We ran r2SCAN+rVV10 on a top Hf atom (originally bonded to 4 O and 3 Cl) carrying 1 OH (the surface has 1 Cl fewer) on chlorinated m-HfO₂(-111) with 9.2 Cl/nm² (1.31 nm² slab cell) (remark: a state may be metastable; includes the strain of a crowded layer) and found that its Bader net atomic charge (NAC) of Hf is 2.69 e, its net Bader charge of all ligands is -0.70 e, its outward relaxation of the Hf atom is -0.02 Å, its shortest hafnium–surface bond length is 2.03 Å and its remaining surface coordination of the Hf atom, ligands excluded is 6.

We ran r2SCAN+rVV10 on a top Hf atom (originally bonded to 6 F) carrying 4 SCH3 (the surface has 4 F fewer) on HfF₄(100) (1.52 nm² slab cell) (remark: a state may be metastable) and found that its Bader net atomic charge (NAC) of Hf is 2.47 e, its net Bader charge of all ligands is -1.94 e, its outward relaxation of the Hf atom is 0.46 Å, its shortest hafnium–surface bond length is 2.13 Å and its remaining surface coordination of the Hf atom, ligands excluded is 3.

When a top Hf atom (originally bonded to 6 F; already out on the surface, 6.3 Å from its lattice site) carrying 1 NMe2 (the surface has 1 F fewer) on fluorinated monoclinic HfO₂(-111) surface at a F coverage of 18.3 nm⁻² (with surface reconstruction, 1.31 nm² surface cell) is calculated with r2SCAN+rVV10 (remark: includes a rearrangement of the surface; the surface has many rebuilt forms, and lower ones may exist; the surface is metastable, as it has a lower form), the Bader net atomic charge (NAC) of Hf is 2.71 e, the net Bader charge of all ligands is -0.44 e, the outward relaxation of the Hf atom is -0.47 Å, the shortest hafnium–surface bond length is 2.08 Å and the remaining surface coordination of the Hf atom, ligands excluded is 4.

We ran r2SCAN+rVV10 on a substitutional Hf impurity at the Mg site (Hf_Mg) in cubic Mg₃CdTe₄ in P-43m (ordered phase of the alloy) and found that its Bader charge of the Hf atom in charge state +2 is 1.86 e, its Bader charge of the Hf atom in charge state +1 is 1.62 e and its Bader charge of the Hf atom in charge state -1 is 1.49 e.

We ran r2SCAN+rVV10 on a top Hf atom (originally bonded to 6 F) carrying 4 CH3 (the surface has 4 F fewer) on HfF₄(-111) (1.78 nm² slab cell) and found that its Bader net atomic charge (NAC) of Hf is 2.42 e, its net Bader charge of all ligands is -2.11 e, its outward relaxation of the Hf atom is 0.91 Å, its shortest hafnium–surface bond length is 2.19 Å and its remaining surface coordination of the Hf atom, ligands excluded is 2.